DFT results

According to DFT-PBEsol, triclinic Cu₂CdGeSeS₃ [P1, no. 1] has an energy of formation of -0.4 eV/atom. At the rSCAN level, rhombohedral RuCo₂CuAl₄ [R3̄m, no. 166] shows an energy of formation of -0.5 eV/atom. At the hybrid DFT (HSE06) level, cubic LaP₂ (lanthanum diphosphide) [Fm3̄m, no. 225] shows an energy of formation of -0.2 eV/atom. According to DFT (r2SCAN), orthorhombic Ba₂HgAsBi [Cmc2₁, no. 36] has an energy of formation of -1.0 eV/atom. At the DFT (r2SCAN) level, hexagonal Na₄SrCO [P6̄m2, no. 187] shows an energy of formation of 0.0 eV/atom. At the MS-B86bl level, RbRuF6 [R-3m] shows an energy of formation of -2.0 eV/atom. At the DFT (r2SCAN) level, orthorhombic YZnAl [Imm2, no. 44] shows an energy of formation of -0.5 eV/atom. According to DFT-PBEsol, TiMnPtZn [I-4m2] has an energy of formation of -0.4 eV/atom. At the PET-OMat-S (machine-learned potential) level, trigonal TlCaSbCl₆ [P312, no. 149] shows an energy of formation of -1.6 eV/atom. At the DFT-PBEsol level, monoclinic Ir₃Pd₅ [C2/c, no. 15] shows an energy of formation of 0.1 eV/atom. According to DFT-PBEsol, hexagonal Zr₂CoAs₂ [P6₃/mmc, no. 194] has an energy of formation of -1.0 eV/atom. According to MACE-MPA-0 (machine-learned potential), orthorhombic Ti₃GaN [Cmcm, no. 63] has an energy of formation of -1.1 eV/atom. At the PET-OMat-S (machine-learned potential) level, tetragonal Sc₃Ni₂Al [P4/mmm, no. 123] shows an energy of formation of -0.5 eV/atom. At the hybrid DFT (HSE06) level, rhombohedral ZrHf₂SiC₄ [R3m, no. 160] (remark: doubtful: it includes the strain energy of another functional's geometry) shows an energy of formation of -0.5 eV/atom. At the DFT (LDA) level, tetragonal TaCoCu₂Al₄ [P4/mmm, no. 123] shows an energy of formation of -0.2 eV/atom. At the DFT (r2SCAN) level, monoclinic HfTa₂CrC₄ [C2/m, no. 12] shows an energy of formation of -0.6 eV/atom.